Within rev-vdW-DF2, the elementary step MoO2Br2(ads) + Si(ads) → MoO2Br(ads) + SiBr(ads) on tetragonal MoSi2(112) with Si termination is found to have a Mo-Br distance in the transition state (breaking bond) of 2.97 Å, a Br-Si distance in the transition state (forming bond) of 2.42 Å, a magnitude of the transition state's imaginary frequency (rigid slab) of 38 cm-1, a net Bader charge on the adsorbate in the transition state of -2.04 e and a zero-point correction to the forward barrier of 0.00 eV. Mo(NH2)Br* decomposition to Mo(NH2)* + Br* over Mo/N-terminated β-Mo2N(001) was studied in rev-vdW-DF2, where its Mo-Br distance in the transition state (breaking bond) equals 3.13 Å, its magnitude of the transition state's imaginary frequency (rigid slab) equals 50 cm-1, its net Bader charge on the adsorbate in the transition state equals -0.54 e and its zero-point correction to the forward barrier equals -0.01 eV. MoOBr3* dissociation to MoOBr2* + Br* at the (111) surface of molybdenum was studied in rev-vdW-DF2, where its Mo-Br distance in the transition state (breaking bond) equals 3.11 Å, its magnitude of the transition state's imaginary frequency (rigid slab) equals 47 cm-1, its net Bader charge on the adsorbate in the transition state equals -1.84 e and its zero-point correction to the forward barrier equals 0.00 eV.